DFT results

| Compound | Space group | System | Theory | Result |
|---|---|---|---|---|
| half-Heusler TiPtGe | F-43m | Na substituting for Pt, 1 in 8 | MS0 | computed largest spacing between adjacent energy levels near the Fermi level 0.644 eV; computed highest occupied to lowest unoccupied eigenvalue gap 0.000 eV |
| Ir2CuZn(110) surface | No. 99 | 7.7 Å thick layer | r2SCAN | mean nearest-neighbour (NN) spacing 2.552 Å; geometric slab thickness excluding atomic radii 6.011 Å; shortest nearest-neighbor distance 2.489 Å |